DFT results

Formula & System & Theory & Remark & Result \\
\hline
the Σ9 (221)[1-10] symmetric tilt grain boundary in rock-salt ZrN & - & RPBE & not checked against measurements & interfacial work of separation 2.44 J m⁻² \\
Ga–O bond in gas-phase GaO & - & ωB97M-V//ωB97X-D3(BJ) & not checked against measurements & bond strength (BDE, 0 K) 4.02 eV \\
OH-terminated amorphous SiO$_{2}$ (4.1 OH nm⁻²) & H2O adsorbed on a full inhibitor layer of benzotriazole (bound by benzotriazole + OH* → C6H4N3* + H2O; 2.1 per nm²), slab cell with a surface area of 1.45 nm² & r2SCAN+rVV10 & one patch of a glass that a learned potential made; the slab has a lower form & change in the cell's dipole moment on adsorption (positive if its positive end points outward) 0.03 e Å; ZPE correction to the adsorption energy 0.12 eV; adsorption entropy from harmonic vibrational frequencies at 250 °C and 1 bar -156 J/(mol K) \\
gas-phase protolysis Ir(acac)3 + HCl → Ir(acac)2Cl + Hacac & Hacac: acetylacetone (enol), acac: acetylacetonate & transition-state theory with Eckart tunneling on ωB97M-V//ωB97X-D3(BJ) & this method missed its lab check on rates & log10 k$_{HPL}$ at 100 °C (k in cm³/molecule/s) -28.7; log10 k$_{HPL}$ at 200 °C (k in cm³/molecule/s) -25.4; log10 k$_{HPL}$ at 300 °C (k in cm³/molecule/s) -23.2; log10 k$_{HPL}$ at 400 °C (k in cm³/molecule/s) -21.6 \\